First-principles data

B2GP-PLYP-D3(BJ)//ωB97X-D3(BJ) predicts that the gas-phase dissociative electron attachment e⁻ + TaCl(OMe) → Ta(OMe)⁻ + Cl (remark: not checked against measurements; a ground state's spin is unsure) has a thermodynamic threshold energy at 0 K of 5.22 eV. HSE06 hybrid DFT predicts that germanium on the nitrogen site (GeN) in wurtzite gallium mononitride (P6_3mc) (most stable configuration of each charge state) (remark: not checked against measurements) has a minimum principal component of the elastic dipole tensor for q = 0 (positive = expansive) of 17.7 eV, a second-largest principal component of the elastic dipole tensor for charge state 0 (positive if the defect expands the lattice) of 24.2 eV and a largest principal value of the elastic dipole tensor in charge state 0 (positive for lattice expansion) of 26.3 eV. r2SCAN meta-GGA gives Ca migration by the vacancy mechanism in bixbyite In2O3 (Ia-3) (path: the lowest for long-range travel, on In's site, paired with a vacancy of In, charge -4) (remark: the pair may not be bound; not checked against measurements) a migration energy barrier of 2.15 eV. harmonic transition-state theory on rev-vdW-DF2 gives the reaction BHOC(CH3)(CHC(CH3)(O))* → BOC(CH3)(CHC(CH3)(O))* + H* on Rh(111) (remark: this method missed its lab check on barriers) a log10 of the backward rate constant in site⁻¹ s⁻¹ at 300 °C and unit coverages of 10.6.